DFT results

formula  space group  case  theory  remark  result
t-phase ZrO2 (space group P42/nmc) with 3.12 cation% Ba and 6.25 cation% Nb  -  zero pressure, one Zr29Nb2BaO64 SQS  r²SCAN+rVV10  the tetragonal cell is distorted, and is tetragonal only on average; the cell is held, and may deform if free  effective polar vibrational mode frequency 216 cm⁻¹
SiH3(ads) on Ir(111) with an initial acetylacetonate coverage of 1.9 per nm²  -  1.61 nm² cell, acac: acetylacetonate  rev-vdW-DF2  a bond is so stretched that an adsorbate may be little more than its pieces  q_ads (Bader) 0.71 e; work function change upon adsorption, ΔΦ -0.01 eV; upper end of the adsorbate's harmonic vibrational spectrum 2087 cm⁻¹
clean Ru(0001) surface  -  O atom (bonded to H and C) of intact adsorbed EtCOOH, surface coverage 0.99 nm⁻²  r²SCAN ΔSCF on r²SCAN+rVV10 geometries  its lab check passed, but had no case like this  BE(O 1s) relative to the Fermi edge with single-line experimental calibration 533.21 eV
clean silicon (001) surface with a 2×1 reconstruction  -  reaction H2O(g) → OH* + H* (dissociative adsorption) at the two atoms of one dimer (bare Si and bare Si), cell cross-section 2.36 nm² parallel to the surface  RPBE//r²SCAN+rVV10  r2SCAN+rVV10 missed its lab check on barriers  ΔE‡ (from the adsorbed state) 0.39 eV; E_TS relative to separated reactants -0.06 eV; reverse reaction barrier 2.01 eV
non-crystalline In–Ga–Zn oxide with [In]:[Ga]:[Zn] = 3:1:2  -  O atom (bonded to 3 In and 1 Zn at 1.98 to 2.28 Å), pristine structure from quench run 6  LAK on r²SCAN geometries  such values missed their lab check; a learned potential made the glass  NQCC C_Q for ¹⁷O 2.27 MHz
[Zn(NO3)(OH)(H2O)3] species in an aqueous medium  -  distorted octahedral, singlet, ligand bound by 2 O; ligand, in any protonation state: nitrate  ωB97M-V/SMD//B3LYP-D4 with no outer waters  -  lowest Wiberg bond order from Zn to the ligand's O 0.07; highest Wiberg bond order from Zn to the ligand's O 0.08; Zn–OH Wiberg bond index 0.24; Zn–OH₂ bond order (Wiberg) 0.10
W  Im-3m  He migration by the interstitial mechanism, under 1 bar of He, as if the solution stayed dilute and no compound formed  r²SCAN+rVV10 + harmonic transition-state theory on rescaled r²SCAN geometries and vibrations  not checked against measurements; rough, as the barrier is comparable to kT  log₁₀ of the permeability Φ (atoms m⁻¹ s⁻¹) at 100 °C -72.9; log₁₀ of the permeability Φ (atoms m⁻¹ s⁻¹) at 400 °C -33.2; log₁₀ of the permeability Φ (atoms m⁻¹ s⁻¹) at 800 °C -14.7
ligand dissociation (Al(N(CH3)2)3Cl* → Al(N(CH3)2)2Cl* + N(CH3)2*) on the Al/Rh termination of RhAl(110)  -  -  harmonic transition-state theory on r²SCAN+rVV10//rev-vdW-DF2  the same calculation in rev-vdW-DF2 missed its lab check on barriers; the barrier may be too low, as DFT didn't follow the whole path  log10 of the forward rate coefficient in s⁻¹ at 200 °C 5.6; log10 of the forward rate coefficient in s⁻¹ at 300 °C 6.9; log10 of the forward rate coefficient in s⁻¹ at 400 °C 7.7; log10 of the reverse reaction rate per site in s⁻¹ at unit coverages and 300 °C 2.9
gas-phase dissociation Hf(tBu)Cl3 → HfCl3 + tBu  -  -  r²SCAN-D4//ωB97X-D3(BJ)  not checked against measurements  dissociation energy at 0 K 2.73 eV
β-Si3N4(0001) with 6.0 NH2/nm² and 6.0 NH/nm²  -  band of the Si-C stretch of CH3 bonded to Si (mixed with the skeletal bend at Si bonded to C and three N; the higher in wavenumber of 2 such; one mode per cell) at the reacting site after the step N-H* + SiMe2(NMe2)2 → N-SiMe(NMe2)2* + CH4, cell covering 1.5 square nanometres  r²SCAN+rVV10  not checked against measurements; the product may have lower forms  out-of-plane IR intensity per cell 0.9 km/mol
reaction Al(CH3)2(Cp)* → Al(CH3)(Cp)* + CH3* on Al-terminated θ-CuAl2(001)  -  -  RPBE//rev-vdW-DF2  the reactant is unbound in this method, so this means little  E_a from the adsorbed reactant 0.00 eV
AlN  -  antisite N on the Al sublattice, lowest formation energy configuration for each q  r²SCAN  not checked against measurements  relaxation volume ΔV_rel of the 0 charge state -5.3 Å3; rate of change of formation energy with (001) in-plane biaxial tensile strain at charge 0 51 meV/%; minimum ∂E_form/∂ε over orientations, uniaxial tension along [100] with lateral relaxation, charge state 0 -28 meV/%; rate of change of the formation energy with uniaxial-stress tensile strain along [100], q = 0, highest value over orientations 110 meV/%
clean CoSi2(111) with the surface stacking sequence Si/Co/Si  -  surface Si atom (bonded to 3 Co and 3 Si, and to O of the adsorbate; 0.1 Å above the adsorbate-free surface's top heavy atom; one of 2 alike) beside intact adsorbed O2, surface coverage 0.91 nm⁻²  r²SCAN+rVV10  at best metastable, as a reacted form is lower; a bond of the surface opens  minimum Si–Co bond length 2.19 Å; d_max(Si–Co) 2.37 Å; shortest Si–Si bond length 2.42 Å; longest Si–Si bond length 2.58 Å; distance from surface Si to the bonded O atom of the adsorbate 1.70 Å
gas-phase reaction Al(SiH3)Cl2 → Al(SiH3)Cl + Cl  -  -  ωB97M(2)//PBE0-D3(BJ)  not checked against measurements  DH_298 (bond dissociation enthalpy) 486.6 kJ/mol
a 2-atom Sb cluster on a free monolayer of MoS2, with one top S in 16 missing  -  lowest form found, unreacted with the surface  r²SCAN+rVV10  this method missed its lab check  E_bind per atom, free-atom reference (positive = stable) 2.39 eV
gas-phase addition Mo((CH3)3CN)2(N(CH3)2)2 + H2 → MoH((CH3)3CNH)((CH3)3CN)(N(CH3)2)2  -  -  ωB97X-D3(BJ)  -  298 K reaction entropy at 1 bar -152.3 J/(mol K); zero-point energy difference (products minus reactants) 30.9 kJ/mol